We ran r2SCAN and r2SCAN+rVV10 on Bi₂Sn₃Se₆ (space group R3̄m) and found that its highest polar LO phonon frequency is 173 1/cm.
When rhombohedral silver bismuth selenide (space group R3̄m) is calculated with r2SCAN + SOC (remark: The undoped crystal's own electrons and holes change the coefficient by 10 μV/K or more up to 10¹⁸ per cm³ at 300 K, up to 10¹⁹ at 600 K and up to 10²⁰ at 900 K, and the second set's often at heavier doping and lower temperature too. Those values hang on the gap, and on giving electrons and holes the same relaxation time. r2SCAN usually makes a gap too narrow. HSE06 gives these bands a gap of 0.38 eV), the intrinsic conductivity per unit relaxation time (σ/τ) at T = 300 K is 0.038 ×10¹⁸ per Ω m s, the intrinsic conductivity per unit relaxation time (σ/τ) at T = 600 K is 1.2 ×10¹⁸ per Ω m s and the intrinsic conductivity per unit relaxation time (σ/τ) at T = 900 K is 4.8 ×10¹⁸ per Ω m s.
We ran HSE06 + SOC on holes in the valence band of magnesium selenide (space group R3m) and found that its S at carrier concentration 1e+18 cm⁻³ and T = 600 K is 675 μV K⁻¹, its S at carrier concentration 1e+19 cm⁻³ and T = 600 K is 477 μV K⁻¹, its S at carrier concentration 1e+20 cm⁻³ and T = 600 K is 282 μV K⁻¹ and its S at carrier concentration 1e+21 cm⁻³ and T = 600 K is 111 μV K⁻¹.
When C12H8S4 (space group P-1) is calculated with r2SCAN+rVV10, the phonon cutoff frequency is 3183 1/cm, the phonon band center is 1015 1/cm, the Debye temperature from the mean lattice vibrational frequency is 1946 K, the width of the widest forbidden frequency range between phonon bands is 1561 1/cm, the energy of zero-point lattice vibrations is 188.7 meV/atom and the heat capacity per unit mass at constant volume and 298 K is 0.883 J/g·K.
When Cs3PuO4(OH)2·3H2O (space group C2/c) is calculated with DFT-r2SCAN, the O a-axis RMS displacement at 298 K is 0.157 Å, the RMS atomic displacement (O, b axis, 298 K) is 0.161 Å, the square root of the c-axis mean-square displacement (MSD) of O at 298 K is 0.155 Å, the H a-axis RMS displacement at 298 K is 0.186 Å, the RMS atomic displacement (H, b axis, 298 K) is 0.204 Å and the square root of the c-axis mean-square displacement (MSD) of H at 298 K is 0.182 Å.
We ran HSE06 + SOC on mobile electrons in KSnSb (space group P6₃mc) and found that its S at carrier concentration 1e+18 cm⁻³ and T = 900 K is -316 μV K⁻¹, its S at carrier concentration 1e+19 cm⁻³ and T = 900 K is -430 μV K⁻¹, its S at carrier concentration 1e+20 cm⁻³ and T = 900 K is -250 μV K⁻¹ and its S at carrier concentration 1e+21 cm⁻³ and T = 900 K is -95 μV K⁻¹.
When InPS₄ (space group I4̄) is calculated with DFT-r2SCAN (remark: signs depend on the cell's orientation), the ionic contribution to the clamped EO tensor element r41 is 1.26 pm/V, the ionic contribution to the clamped EO tensor element r13 is 1.02 pm/V, the ionic contribution to the clamped EO tensor element r63 is 1.03 pm/V and the ionic contribution to the clamped EO tensor element r51 is 0.53 pm/V.
We ran HSE06 + SOC on La₃Au₃Bi₄ (space group I4̄3d) and found that its Seebeck coefficient S (undoped, DOS scattering, 300 K) is -798 μV K⁻¹, its Seebeck coefficient S (undoped, DOS scattering, 600 K) is -422 μV K⁻¹ and its Seebeck coefficient S (undoped, DOS scattering, 900 K) is -285 μV K⁻¹.
We ran DFT-r2SCAN on ZrCuSn2 (space group P4/nmm) and found that its plasma energy ħω_p along a is 4.8 eV and its ω_p (E ∥ c) is 3.6 eV.
We ran DFT-r2SCAN on gudmundite (FeSbS) (temperature: 600 K) and found that its κ_L along a in a single 100 nm grain is 4.7 W/(m·K), its single-grain lattice thermal conductivity κ_l (b axis, 100 nm grain) is 4.6 W/(m·K) and its grain-interior phonon thermal conductivity parallel to c at 100 nm grain size is 4.8 W/(m·K).
We ran DFT-r2SCAN on wurtzite-stannite Cu₂CdSiSe₄ and found that its static dielectric constant ε_0 is 10.6.
When CdSiN₂ (space group I4̄2d) is calculated with DFT-r2SCAN, the heat capacity per unit mass at constant volume and 298 K is 0.390 J/g·K.